DFT results

formula  system  method  remark  Cu 2p3/2 core-level binding energy relative to E_F (calibrated against one experimental peak) [eV]  Cu 2p3/2 core-level shift with respect to the substrate line [eV]
clean Cu(110)  surface Cu atom (bonded to 7 Cu, and to Si of the adsorbate; level with the adsorbate-free surface's top heavy atom; one of 2 alike) beside the adsorbed product of the step SiH2Cl2 → SiH2Cl* + Cl*, at a coverage of 0.93/nm²  RPBE ΔSCF on r2SCAN+rVV10 geometries  its lab check passed, but had no case like this; the product may have lower forms  932.59  -0.22